Calculated properties

- 1T-CrTe₂, isolated sheet, 1 monolayer: DFT-HSE06 (remark: doubtful: this k-mesh is coarse for a metal) electron work function 5.9 eV
- ordered Ta₀.₂₅Nb₀.₇₅ (110) surface (Fm3̄m), film thickness 4.6 Å: DFT-PBEsol electron work function 4.5 eV
- TiSi2-type Ge₂Ti (100) surface, film thickness 11.2 Å: DFT-r2SCAN electron work function 4.2 eV
- Pt2GeSi (Pmc21), (010) surface, 6.0 Å film: DFT-r2SCAN electron work function 4.8 eV
- CuRu₃ (112̄0) surface (P6̄m2), film thickness 8.1 Å: DFT-PBE electron work function 4.3 eV
- PdSi₂Ti (100) surface (Pmn2₁), film thickness 3.9 Å: DFT-PBE electron work function 4.4 eV
- CZr, (110)-oriented slab, t ≈ 8 Å, outermost Zr atoms replaced with Hf: DFT-PBEsol electron work function 3.8 eV
- C₂CrMo (101̄0) surface (P3̄m1), film thickness 9.7 Å: DFT-PBEsol (remark: doubtful) electron work function 4.6 eV
- B1 InN (001) surface, film thickness 7.1 Å: DFT-PBE electron work function 4.3 eV
- Fe₃Pd (010) surface (Cmmm), film thickness 4.2 Å: DFT-PBE electron work function 4.8 eV
- TlGaGe2Te2 (R3m), sheet, 1 layer: PBE+D3(BJ) (remark: doubtful) electron work function 5.0 eV
- CaGa₂, (101̄0)-oriented slab, t ≈ 8 Å, outermost Ga atoms replaced with In: DFT (LDA) electron work function 4.5 eV
- GeSe₃SnTe, isolated sheet: PBE+SOC (remark: doubtful) electron work function 5.2 eV
- CrGeMoSi (001) surface (P2₁), film thickness 9.7 Å: DFT-PBEsol electron work function 4.1 eV
- MoOs (112̄0) surface (P6̄m2), film thickness 9.6 Å: DFT-PBEsol electron work function 4.4 eV
- Al₆Co (100) surface (C2/m), film thickness 12.9 Å: DFT-r2SCAN electron work function 4.2 eV
- L12 TiZn₃ (111) surface, film thickness 8.9 Å: RPBE electron work function 3.2 eV
- GeSb₂Te₄ (R3m), isolated sheet, thickness of 2 layers: optB88-vdW (remark: doubtful) electron work function 5.4 eV
- CTa, (110)-oriented slab, t ≈ 9 Å, outermost Ta atoms replaced with Zr: DFT-PBEsol electron work function 3.0 eV
- ordered Hf₀.₅Zr₀.₅N (112̄0) surface (P6̄m2), film thickness 4.7 Å: optB88-vdW electron work function 3.9 eV
- PPdTe (010) surface (Cm), film thickness 3.6 Å: DFT (LDA) electron work function 5.0 eV
- rock-salt ZrN (Fm-3m), (110) surface, 9.7 Å film: DFT-PBE electron work function 2.6 eV; vs lab value: ZrN (Fm-3m): work function 3.9 eV
- N₂NbTi (001) surface (I4₁/amd), film thickness 8.6 Å: DFT-PBEsol electron work function 2.9 eV
- Al, (112̄0)-oriented slab, t ≈ 10 Å, outermost Al atoms replaced with W: RPBE electron work function 4.5 eV
- monoclinic CoGe (110) surface (C2/m), film thickness 10.7 Å: RPBE electron work function 4.4 eV
- Ga₅Mo₂ (100) surface (P4/mbm), film thickness 4.6 Å: DFT (LDA) electron work function 4.6 eV
- C₃Si₅ (112̄0) surface (R3m), film thickness 6.4 Å: WC electron work function 4.7 eV
- C54 Si₂Ti (001) surface (Fddd), film thickness 10.6 Å: DFT-PBE electron work function 3.7 eV; vs lab value: Si2Ti (Fddd): work function 3.95 eV
- ordered Ge₂.₅Si₀.₅C (112̄0) surface (P3m1), film thickness 5.4 Å: DFT-PBE electron work function 4.6 eV
- SiTi, (010)-oriented slab, ~8 Å thick: DFT (LDA) electron work function 3.9 eV
- NbPSe (100) surface (Immm), film thickness 3.4 Å: DFT-PBE electron work function 4.4 eV
- corundum-type O₃Ti₂ (0001) surface (R3̄c), film thickness 7.0 Å: DFT-r2SCAN electron work function 3.3 eV; vs lab value: O3Ti2 (R-3c): work function 3.9 eV (single crystal, (10-12) face, UHV cleaved)